Simulation summary

Calculations on In3NbS4 [I-43m] with AM05 yield a calculated smallest valence-to-conduction band gap at the same k-point of 1.994 eV.

Calculations on AgCdCuSiTe4 [I-4] (+2% biaxial strain in the (110) plane, other dimensions held) with CAM-B3LYP+SOC yield a calculated smallest valence-to-conduction band gap at the same k-point of 3.109 eV, an elastic strain energy of 7.716 meV per atom and a mean in-plane stress (negative in compression) of 1.941 GPa.

With r²SCAN, we obtain for AlAsIn3P3 [Amm2] (-2.4% biaxial strain in the (010) plane) a calculated smallest valence-to-conduction band gap at the same k-point of 1.377 eV.

With PBEsol+D3, we obtain for Ga2SeSi [I-42d] (+0.5% biaxial strain in the (100) plane) a calculated smallest valence-to-conduction band gap at the same k-point of 1.026 eV.